amorphous InGaZnO4 of low density (4.75 g/cm³), Zn atom (neighbours O at 1.84, 1.85 and 1.93 Å; nearest metal In at 2.95 Å; 3.83 Å from the defect) at interstitial H (charge +1; as a hydroxyl; nearest metals In at 2.6 Å, In at 2.6 Å, Zn at 3.7 Å, Zn at 3.7 Å and Zn at 3.8 Å)
functional: HSE06 on r²SCAN geometries
remark: such values missed their lab check; a learned potential made the glass
QCC C_Q for Zn-67: 56.6 MHz
quadrupolar asymmetry: 0.37